r²SCAN run on Pt6Ni2Fe in P42/mnm, #136 finished: magnetisation μ_0M = 0.66 T, spin polarization ratio at the Fermi level = -34 %
r²SCAN run on Ga3AgCs2F12 in R-3m, #166 finished: volume per atom = 16 Å^3/atom
r²SCAN run on Zn4Cu3Pd2 in C2/m, #12 finished: hyperbolic bandwidth = 0.00 eV, mean interband ε″ (800–2500 nm) = 22
r²SCAN run on ScLi2SbSe4 in P2/m, #10, Sb-121 Mossbauer data finished: chemical isomer shift of antimony with respect to InSb = -8.25 mm/s, electric quadrupole interaction parameter eQV_zz for antimony = -0.82 mm/s, V_zz(Sb) = 1.88 ×10²¹ V/m², quadrupole asymmetry parameter for antimony = 0.02
r2SCAN+rVV10 run on Ga5P3Te3 in Pmm2 finished: abs. cross section per particle volume (small sphere in water, 400–700 nm) = 4.1 μm²/μm³, abs. cross section per particle volume (small sphere in water, 700–1350 nm) = 0.43 μm²/μm³
r2SCAN+U run on HfFe2Ba3O9 in P-3m1, #164 finished: computed energy gap for the semiconducting spin direction = 1.75 eV
r2SCAN+rVV10 run on NbTa2Se2S4 in P3m1, #156 finished: Drude plasma frequency = 1.82 eV, square root of the mean-square Fermi velocity = 2.52 ×10⁵ m/s, ρ_0λ product = 43.0 ×10⁻¹⁶ Ω m², minimum plasma frequency = 0.82 eV, max. plasma freq. = 2.15 eV, ρλ product along the best axis = 31.5 ×10⁻¹⁶ Ω m²
r²SCAN run on ScZr2Ru in Immm finished: reflectivity at 450 nm = 52 %, reflectivity at 550 nm = 56 %, reflectivity at 633 nm = 55 %, reflectivity at 650 nm = 55 %